DFT results

* the reaction CHC(O)O* → CO2* + CH* on Ir(111): rev-vdW-DF2 breaking C–C bond length in the transition state 1.86 Å, modulus of the imaginary harmonic frequency of the transition structure on a rigid slab 477 1/cm, net adsorbate charge at the transition state from Bader analysis -0.68 e, E_ZPE(TS) − E_ZPE(IS) -0.09 eV
* ring opening of adsorbed cyclo[C(CH2CH3)(O)CCCHCHCH] to CH3CH2C(O)CCCHCHCH* on Mo(321): rev-vdW-DF2 breaking C–C bond length in the transition state 2.04 Å, modulus of the imaginary harmonic frequency of the transition structure on a rigid slab 309 1/cm, net adsorbate charge at the transition state from Bader analysis -2.29 e, E_ZPE(TS) − E_ZPE(IS) -0.05 eV